First-principles data

Q: What does MACE-MPA-0 (machine-learned potential) give for BaLaNO (R3m, rhombohedral)?
A: The elastic stiffness coefficient c<sub>44</sub> is 33.44 GPa, the ν<sub>VRH</sub> is 0.289, the longitudinal acoustic velocity (polycrystalline average) is 4.706 km s⁻¹, the v<sub>t</sub> (polycrystal) is 2.565 km s⁻¹ and the Debye temperature (elastic) is 313.7 K.

Task: estimate the CHGNet 0.3.0 (machine-learned potential) result for MgCd<sub>2</sub>F<sub>6</sub> (P-31m, trigonal) (on the lattice of MgZn2F6).
Answer: elastic stiffness coefficient c<sub>44</sub> 40.82 GPa, ν<sub>VRH</sub> 0.440, longitudinal acoustic velocity (polycrystalline average) 5.341 km s⁻¹, v<sub>t</sub> (polycrystal) 1.749 km s⁻¹ and Debye temperature (elastic) 260.6 K

Task: estimate the GGA-PBEsol result for TaCu (Pm-3m, cubic).
Answer: elastic stiffness coefficient c<sub>44</sub> 74.48 GPa and ν<sub>VRH</sub> 0.410

Task: estimate the SevenNet-l3i5 (machine-learned potential) result for Hf<sub>3</sub>MoSe<sub>6</sub> (R-3, rhombohedral).
Answer: elastic stiffness coefficient c<sub>44</sub> 55.53 GPa, ν<sub>VRH</sub> 0.272, longitudinal acoustic velocity (polycrystalline average) 3.826 km s⁻¹, v<sub>t</sub> (polycrystal) 2.143 km s⁻¹ and Debye temperature (elastic) 252.8 K

Task: estimate the PET-OMat-S (machine-learned potential) result for Mg<sub>4</sub>Pt<sub>2</sub>PdAg (R-3m, rhombohedral).
Answer: elastic stiffness coefficient c<sub>44</sub> 23.13 GPa, ν<sub>VRH</sub> 0.385, longitudinal acoustic velocity (polycrystalline average) 3.816 km s⁻¹, v<sub>t</sub> (polycrystal) 1.649 km s⁻¹ and Debye temperature (elastic) 217.7 K

Task: estimate the PET-OMAD-S (machine-learned potential) result for In<sub>2</sub>Al<sub>5</sub>P<sub>7</sub> (R3m, rhombohedral).
Answer: elastic stiffness coefficient c<sub>44</sub> 32.19 GPa, ν<sub>VRH</sub> 0.293, calculated Vickers hardness (empirical relation) 5.593 GPa, longitudinal acoustic velocity (polycrystalline average) 6.320 km s⁻¹, v<sub>t</sub> (polycrystal) 3.421 km s⁻¹ and Debye temperature (elastic) 406.9 K

Task: estimate the MACE-MPA-0 (machine-learned potential) result for Cr<sub>7</sub>Si (I4/mmm, tetragonal).
Answer: elastic stiffness coefficient c<sub>44</sub> 101.9 GPa, ν<sub>VRH</sub> 0.286, longitudinal acoustic velocity (polycrystalline average) 7.083 km s⁻¹, v<sub>t</sub> (polycrystal) 3.880 km s⁻¹ and Debye temperature (elastic) 569.5 K

Q: What does PET-OMAD-S+D3(BJ) (machine-learned potential) give for CdZn<sub>3</sub>Te<sub>4</sub> (I-42m, tetragonal)?
A: The elastic stiffness coefficient c<sub>44</sub> is 28.91 GPa, the ν<sub>VRH</sub> is 0.318, the longitudinal acoustic velocity (polycrystalline average) is 3.619 km s⁻¹, the v<sub>t</sub> (polycrystal) is 1.868 km s⁻¹ and the Debye temperature (elastic) is 204.1 K.

Task: estimate the PET-OMat-S (machine-learned potential) result for Ni<sub>3</sub>CdAl<sub>2</sub> (P4/mmm, tetragonal).
Answer: elastic stiffness coefficient c<sub>44</sub> 83.19 GPa, ν<sub>VRH</sub> 0.311, longitudinal acoustic velocity (polycrystalline average) 5.404 km s⁻¹, v<sub>t</sub> (polycrystal) 2.831 km s⁻¹ and Debye temperature (elastic) 400.0 K

Q: What does PET-OMat-S (machine-learned potential) give for LaFe<sub>2</sub>Ga (P6<sub>3</sub>/mmc, hexagonal)?
A: The elastic stiffness coefficient c<sub>44</sub> is 19.41 GPa, the ν<sub>VRH</sub> is 0.318, the longitudinal acoustic velocity (polycrystalline average) is 4.364 km s⁻¹, the v<sub>t</sub> (polycrystal) is 2.255 km s⁻¹ and the Debye temperature (elastic) is 280.1 K.

Q: What does PET-OMat-S (machine-learned potential) give for Ti<sub>2</sub>MnRh<sub>2</sub>PdGa<sub>2</sub> (P-4m2, tetragonal)?
A: The elastic stiffness coefficient c<sub>44</sub> is 97.57 GPa, the ν<sub>VRH</sub> is 0.319, the longitudinal acoustic velocity (polycrystalline average) is 5.592 km s⁻¹, the v<sub>t</sub> (polycrystal) is 2.884 km s⁻¹ and the Debye temperature (elastic) is 398.0 K.

Q: What does HSE12 give for CsRb3Gd4Se8 (R-3m)?
A: The elastic stiffness coefficient c<sub>44</sub> is 21.91 GPa, the largest atomic spin magnetic moment is 7.044 μB, the ν<sub>VRH</sub> is 0.245, the longitudinal acoustic velocity (polycrystalline average) is 3.549 km s⁻¹, the v<sub>t</sub> (polycrystal) is 2.063 km s⁻¹ and the Debye temperature (elastic) is 214.7 K.

Q: What does PET-OMat-S (machine-learned potential) give for CrAu<sub>5</sub>As (P4/mmm, tetragonal) (remark: not the ground state)?
A: The elastic stiffness coefficient c<sub>44</sub> is 25.24 GPa, the ν<sub>VRH</sub> is 0.418, the longitudinal acoustic velocity (polycrystalline average) is 3.046 km s⁻¹, the v<sub>t</sub> (polycrystal) is 1.144 km s⁻¹ and the Debye temperature (elastic) is 145.2 K.

Task: estimate the PET-OMAD-S (machine-learned potential) result for CdHg<sub>4</sub>Te<sub>5</sub> (I-4, tetragonal).
Answer: elastic stiffness coefficient c<sub>44</sub> 15.95 GPa, ν<sub>VRH</sub> 0.382, longitudinal acoustic velocity (polycrystalline average) 2.616 km s⁻¹, v<sub>t</sub> (polycrystal) 1.142 km s⁻¹ and Debye temperature (elastic) 117.8 K

Q: What does PET-OMat-S (machine-learned potential) give for HfZrTi<sub>2</sub>Pd<sub>4</sub>Cu<sub>4</sub>In<sub>4</sub> (I-42m, tetragonal)?
A: The elastic stiffness coefficient c<sub>44</sub> is 62.21 GPa and the ν<sub>VRH</sub> is 0.374.

Task: estimate the MACE-MPA-0 (machine-learned potential) result for Hf2MoIn (P4/mmm).
Answer: elastic stiffness coefficient c<sub>44</sub> 71.14 GPa, ν<sub>VRH</sub> 0.314, longitudinal acoustic velocity (polycrystalline average) 4.361 km s⁻¹, v<sub>t</sub> (polycrystal) 2.272 km s⁻¹ and Debye temperature (elastic) 279.1 K